{"formula": "Ba₂Pd₃AuGa₄", "sg": "P-4m2, no. 115", "xc": "r2SCAN meta-GGA", "quadrupole coupling size (Au) [MHz]": 275, "highest NQR line (Au) [MHz]": 138}
{"formula": "Ba₂Ir₂Al₃", "sg": "C2/m, no. 12", "xc": "r2SCAN meta-GGA", "quadrupole coupling size (Ir) [MHz]": 608, "highest NQR line (Ir) [MHz]": 347}
{"formula": "CuAuO₂", "sg": "I4₁22, no. 98", "xc": "r2SCAN meta-GGA", "quadrupole coupling size (Au) [MHz]": 338, "highest NQR line (Au) [MHz]": 173}
{"formula": "Na2Bi5AuO11", "sg": "P4/mbm", "xc": "r2SCAN meta-GGA", "quadrupole coupling size (Au) [MHz]": 412, "highest NQR line (Au) [MHz]": 206}
{"formula": "Sc₃IrZn₃Ge₂", "sg": "P-62m, no. 189", "xc": "r2SCAN meta-GGA", "quadrupole coupling size (Ir) [MHz]": 74.2, "highest NQR line (Ir) [MHz]": 37.1}
{"formula": "Hf₂IrCu", "sg": "P4/mmm, no. 123", "xc": "r2SCAN meta-GGA", "quadrupole coupling size (Ir) [MHz]": 347, "highest NQR line (Ir) [MHz]": 173}
{"formula": "Ca₂La₃Ir₂", "sg": "C2/m, no. 12", "xc": "r2SCAN meta-GGA", "quadrupole coupling size (Ir) [MHz]": 219, "highest NQR line (Ir) [MHz]": 109}
{"formula": "NaAuUSe₃", "sg": "Cmcm, no. 63", "xc": "r2SCAN+rVV10", "quadrupole coupling size (Au) [MHz]": 121, "highest NQR line (Au) [MHz]": 61.7}
{"formula": "ThHg3", "sg": "P63/mmc", "xc": "r2SCAN meta-GGA", "quadrupole coupling size (Hg) [MHz]": 163, "highest NQR line (Hg) [MHz]": 92.4}
{"formula": "LaIrCuIn₅", "sg": "Imm2, no. 44", "xc": "r2SCAN meta-GGA", "quadrupole coupling size (Ir) [MHz]": 30.8, "highest NQR line (Ir) [MHz]": 16.9}
{"formula": "Sr₃InGa", "sg": "Cmcm, no. 63", "xc": "r2SCAN meta-GGA", "quadrupole coupling size (Ga) [MHz]": 7.44, "highest NQR line (Ga) [MHz]": 3.72}
{"formula": "TaV5Ir2", "sg": "P-4m2", "xc": "r2SCAN meta-GGA", "quadrupole coupling size (Ir) [MHz]": 67.3, "highest NQR line (Ir) [MHz]": 33.7}
{"formula": "Rb3OsCl8", "sg": "P63mc", "xc": "r2SCAN+rVV10", "quadrupole coupling size (Os) [MHz]": 112, "highest NQR line (Os) [MHz]": 56.1}
{"formula": "CaMgAu₄", "sg": "P6/mmm, no. 191", "xc": "r2SCAN meta-GGA", "quadrupole coupling size (Au) [MHz]": 272, "highest NQR line (Au) [MHz]": 136}
{"formula": "LaAu₂Si", "sg": "Cmcm, no. 63", "xc": "r2SCAN meta-GGA", "quadrupole coupling size (Au) [MHz]": 168, "highest NQR line (Au) [MHz]": 87.5}
{"formula": "CrRuPt2", "sg": "P4/mmm", "xc": "r2SCAN meta-GGA", "quadrupole coupling size (Ru) [MHz]": 16.3, "highest NQR line (Ru) [MHz]": 4.88, "field gradient Vzz (Pt) [×10²¹ V/m²]": -3.59, "field gradient's asymmetry (Pt)": 0.96}
{"formula": "CaIrIn₄", "sg": "Pmma, no. 51", "xc": "r2SCAN meta-GGA", "quadrupole coupling size (Ir) [MHz]": 23.9, "highest NQR line (Ir) [MHz]": 12.3}
{"formula": "CsAuS₃", "sg": "C2/c, no. 15", "xc": "r2SCAN+rVV10", "quadrupole coupling size (Au) [MHz]": 741, "highest NQR line (Au) [MHz]": 372}
{"formula": "SrHgNpBr6", "sg": "P312", "xc": "r2SCAN+rVV10", "quadrupole coupling size (Hg) [MHz]": 1.57, "highest NQR line (Hg) [MHz]": 0.786}
{"formula": "BaIrPdIn₂", "sg": "P4/nmm, no. 129", "xc": "r2SCAN meta-GGA", "quadrupole coupling size (Ir) [MHz]": 198, "highest NQR line (Ir) [MHz]": 98.8}
{"formula": "La₂AuO₄", "sg": "I4/mmm, no. 139", "xc": "r2SCAN meta-GGA", "quadrupole coupling size (Au) [MHz]": 436, "highest NQR line (Au) [MHz]": 218}
{"formula": "LaIrPtAl₅", "sg": "Imm2, no. 44", "xc": "r2SCAN meta-GGA", "quadrupole coupling size (Ir) [MHz]": 19.0, "highest NQR line (Ir) [MHz]": 10.2, "field gradient Vzz (Pt) [×10²¹ V/m²]": 3.71, "field gradient's asymmetry (Pt)": 0.22}
{"formula": "CaRuIrGe₂", "sg": "I-4m2, no. 119", "xc": "r2SCAN meta-GGA", "quadrupole coupling size (Ru) [MHz]": 30.4, "highest NQR line (Ru) [MHz]": 9.12, "field gradient Vzz (Ir) [×10²¹ V/m²]": 15.6, "field gradient's asymmetry (Ir)": 0.00, "quadrupole coupling size (Ir) [MHz]": 307, "highest NQR line (Ir) [MHz]": 154}
{"formula": "La5Mg4Al4", "sg": "I4/m", "xc": "r2SCAN meta-GGA", "quadrupole coupling size (Al) [MHz]": 4.50, "highest NQR line (Al) [MHz]": 1.27}